First-principles data

According to transition-state theory on r²SCAN+rVV10, the reaction O-AlMe(OiPr)* + NH2 → O-Al(OiPr)(CH2)* + NH3 (hydrogen abstraction by a radical; following O-H* + AlMe2(OiPr) → O-AlMe(OiPr)* + CH4; the grafted Al is bonded to one O and one OH of the surface) on α-cristobalite SiO2(101) with a single-silanol density of 4.9 nm⁻² (1.63 nm² cell) (remark: not checked against measurements; a higher saddle may lie on the way; a lower path may exist; depends by tenths of an eV on whether the radical is hydrogen-bonded; depends on whether the radical takes a hydrogen bond) has a log10(k/s⁻¹) from the adsorbed state at 300 °C of 6.8 and a log10(k/s⁻¹) from the adsorbed state at 400 °C of 7.8.